am-InGaZnO$_4$, O atom (bonded to 2 In and 2 Ga; 3.52 Å from the defect) at an O vacancy (charge +2; the missing O was bonded to 2 In, 1 Ga and 1 Zn; nearest metals In at 2.3 Å, In at 2.3 Å, Zn at 2.5 Å, Ga at 2.9 Å and Ga at 3.2 Å) by LAK on r2SCAN geometries (remark: such values missed their lab check; a learned potential made the glass; the sign means little, as η is near 1) → quadrupole coupling C_Q of ¹⁷O 2.44 MHz